First-principles data

crystal	system	theory	remark	min. P-O bond distance [Å]	longest P–O bond length [Å]	bonded P–C distance [Å]	height relative to the topmost heavy atom of the surface before adsorption [Å]
Cl–Si(100)(2×1) with one Si–Cl bond per dimer atom	P atom (in C4H11O3P; bonded to 3 O and C) of reacted BuPO3H2 (bonded to the surface, from which Cl came loose), 0.42 nm⁻² coverage	r2SCAN+rVV10	other products may be lower	1.55	1.56	1.77	1.0